Within r2SCAN, Ta11Nb [Cmmm] is found to have an a-axis length of 4.668 Å, a cell parameter along the b axis of 14.01 Å and a length of lattice vector c of 6.623 Å.
Mg substituting for Ge in diamond-cubic Ge [Fd-3m] (1 in 54) was studied in r2SCAN, where its a-axis length equals 5.690 Å, its average distance from the dopant site to its 4 nearest neighbors equals 2.537 Å and its change in average atomic volume equals 0.826 %.
Within r2SCAN, RuSi4P4 [P1, #1] is found to have an a-axis length of 4.952 Å, a cell parameter along the b axis of 5.652 Å and a length of lattice vector c of 6.180 Å.
Within r2SCAN, Sc substituting for Ir in Mo3Ir [Pm-3n] (1 in 8) is found to have an a-axis length of 4.989 Å, an average distance from the dopant site to its 12 nearest neighbors of 2.820 Å and a change in average atomic volume of 0.975 %.